Within HSE06, Ge on Hf's site near the interface of amorphous HfO2 on amorphous SiO2 (0.1 Å into the amorphous HfO2 from interface 2, at a site bonded to 7 O) (remark: one site in one model) is found to have a total spin moment in charge state -1 of 1 Bohr magnetons, a Ge–O bond length, the shortest bond of the Ge atom, in charge state -1 of 1.861 Å, an IAO partial charge on Ge (charge state -1) of 1.20 e and a max. Hirshfeld spin per atom (Ge, q = -1) of 0.47 Bohr magnetons.
Within HSE06, interstitial O near the interface of SiO2 on Si3N4 (0.5 Å into the amorphous SiO2 from interface 2, bonded to 2 Si at charge +2, bonded to 2 Si at charge -2) (remark: one site in one model; the defect moves or rebonds away from this site) is found to have a total spin moment in charge state +2 of 0.00 Bohr magnetons, an O–Si bond length, the shortest bond of the O atom, in charge state +2 of 1.592 Å and an IAO partial charge on O (charge state +2) of -0.89 e.
Within HSE06, interstitial Zn near the interface of amorphous SiO2 on amorphous InGaZnO4 (model 2) (0.7 Å deep in the amorphous SiO2 measured from interface #1, number of O bonds 4 for charge +2 e and 4 for charge 0 e) (remark: one site in one model) is found to have a total spin moment in charge state +2 of 0.00 Bohr magnetons, a Zn–O bond length, the shortest bond of the Zn atom, in charge state +2 of 1.928 Å and an IAO partial charge on Zn (charge state +2) of 1.55 e.
Within HSE06, an O vacancy with 2 N in place of 2 O beside it near the interface of Al2O3 on GaN(0001) (0.8 Å inside the a-Al2O3 layer, measured from interface 1 with the Ga-face (0001) of GaN) (remark: one site in one model; its depth differs with its charge) is found to have a total spin moment in charge state -2 of 0.00 Bohr magnetons.
Within HSE06, interstitial C near the interface of nitrided SiO2 on the polar faces of 4H-SiC (0.6 Å into the amorphous SiO2 from interface 2, the C face, (000-1), of 4H-SiC against nitrided SiO2, bonded to 2 C at charge +2, bonded to 1 C + 3 Si at charge -2) (remark: one site in one model; its depth differs with its charge) is found to have a total spin moment in charge state -2 of 0.00 Bohr magnetons, a nearest-neighbor distance of the C atom, to C, charge state -2 of 1.514 Å and an IAO partial charge on C (charge state -2) of -0.86 e.
near-interfacial O_i defect in an a-HfO2/a-InGa3Zn2O8 stack (interface 1, 0.3 Å into a-InGa3Zn2O8, charge +1: bonded to 1 O + 2 Zn, charge -2: bonded to 2 Hf + 2 Zn) was studied in HSE06 (remark: one site in one model), where its total spin moment in charge state -2 equals 0.00 Bohr magnetons, its O–Zn bond length, the shortest bond of the O atom, in charge state -2 equals 1.929 Å and its IAO partial charge on O (charge state -2) equals -1.07 e.
Within HSE06, oxygen vacancy with 2 incorporated hydrogen atoms near the interface of amorphous La2O3 on amorphous SiO2 (z = 1.6 Å into amorphous SiO2, with z = 0 at interface 1) (remark: one site in one model; the passivant doesn't stay bonded at the defect; the defect moves or rebonds away from this site; its depth differs with its charge) is found to have a total spin moment in charge state +4 of 0.00 Bohr magnetons.
an O vacancy near the interface of HfO2/SiO2 on Si(110) (0.3 Å into amorphous SiO2 from interface 2, the first SiO2/HfO2 interface, site bonded to 1 Hf + 1 Si) was studied in HSE06 (remark: one site in one model), where its total spin moment in charge state 0 equals 0.00 Bohr magnetons and its shortest Si-Hf distance across the vacancy in charge state 0 equals 2.85 Å.
Within HSE06, near-interface V_N, Si3N4 on the polar faces of Al0.25Ga0.75N (Al0.25Ga0.75N side of interface 1 (metal face (0001), against Si3N4), 1.4 Å deep, coordinated by 4 Ga) (remark: one site in one model) is found to have a total spin moment in charge state +1 of 0.00 Bohr magnetons and a shortest Ga···Ga separation across the vacancy, charge state +1 of 2.98 Å.
an added Ni atom in a-Si:H (H content 10 at.%) (charge q = 0, average of all cells) was studied in r2SCAN (remark: a learned potential made the glass), where its M_tot (initial state of migration) equals 0.0 Bohr magnetons, its NN distance of Ni (initial state, IS, of the migration path) equals 2.01 Å and its strain energy of the glass in the initial state of migration equals 0.20 eV.
Within HSE06, an O vacancy near the interface of Al2O3 on In-terminated InAs(001) (1.1 Å into the amorphous Al2O3 from interface 2, the lower cation-terminated (001) face of InAs against Al2O3, at a site bonded to 2 Al + 1 In) (remark: one site in one model) is found to have a total spin moment in charge state +1 of 1 Bohr magnetons, a shortest Al-In distance across the vacancy in charge state +1 of 3.07 Å and a max. Hirshfeld spin per atom (In, q = +1) of 0.32 Bohr magnetons.
substitutional Sn on an In site with added F near the amorphous HfO2/amorphous In2O3 interface (z = 3.0 Å into amorphous In2O3, with z = 0 at interface 1) was studied in HSE06 (remark: one site in one model), where its total spin moment in charge state +1 equals 1 Bohr magnetons and its max. Hirshfeld spin per atom (O, q = +1) equals 0.58 Bohr magnetons.
Within HSE06, Si on Ga's site with added H near the interface of Si3N4 on the polar faces of GaN (at a depth of 3.3 Å in GaN, measured from interface 1 between its Ga face (0001) and Si3N4) (remark: one site in one model; the passivant doesn't stay bonded at the defect; its depth differs with its charge) is found to have a total spin moment in charge state +1 of 1 Bohr magnetons and a max. Hirshfeld spin per atom (Ga, q = +1) of 0.38 Bohr magnetons.
F-for-Se substitution in suspended single-layer GeSe with puckered (phosphorene-like) structure was studied in HSE06 (remark: such sites, shapes and spins missed their lab check), where its total spin magnetisation (q = +1) equals 0.0 Bohr magnetons, its nearest-neighbor distance of the F atom (to Ge) in the +1 charge state equals 1.99 Å, its q_Bader(F), charge state +1 equals -0.80 e, its total spin magnetisation (q = 0) equals 1 Bohr magnetons, its nearest-neighbor distance of the F atom (to Ge) in the 0 charge state equals 1.81 Å and its q_Bader(F), charge state 0 equals -0.79 e.
V_O–F complex near the a-ZrO2/a-Al2O3 interface (z = 0.1 Å into amorphous Al2O3, with z = 0 at interface 1) was studied in HSE06 (remark: one site in one model), where its total spin moment in charge state 0 equals 1 Bohr magnetons, its F–Al bond length, the shortest bond of the F atom, in charge state 0 equals 1.797 Å, its IAO partial charge on F (charge state 0) equals -0.53 e and its max. Hirshfeld spin per atom (Zr, q = 0) equals 0.39 Bohr magnetons.
Within HSE06, an O vacancy near the interface of ZrO2/SiO2 on Si(001) (depth 3.7 Å into a-ZrO2 from the second SiO2–ZrO2 interface (interface 3), bonded to 3 Zr) (remark: one site in one model) is found to have a total spin moment in charge state +1 of 1 Bohr magnetons, a shortest Zr···Zr separation across the vacancy, charge state +1 of 3.26 Å and a max. Hirshfeld spin per atom (Zr, q = +1) of 0.44 Bohr magnetons.